Calculated properties

[DFT-LDA] ordered Hf0.5Zr0.5Se1.5Te0.5 (space group C2/m, monoclinic), Zr(Hf)[0] center, 36-atom supercell, elemental reference states (remark: doubtful: it includes the strain energy of another functional's geometry): E_f = -0.08 eV
[PET-OMat-S (machine-learned potential)] Mg3Cd2Zn3O8 (space group Cm), neutral Mg vacancy (site 1 of 3), 32-atom cell, from the pure elements: E_f = 7.92 eV